transition-state theory on r2SCAN+rVV10 run on single Mn atom adsorbed at the B step edge (triangular microfacet) of Cu(111) (remark: this method missed its lab check on barriers) finished: single-path hop rate of a step-attached adatom along the step foot at 25 °C = 6.2e+08 s⁻¹, single-path hop rate of a step-attached adatom along the step foot at 100 °C = 3.2e+09 s⁻¹, single-path hop rate of a step-attached adatom along the step foot at 250 °C = 2e+10 s⁻¹, single-path hop rate of a step-attached adatom along the step foot at 400 °C = 5.6e+10 s⁻¹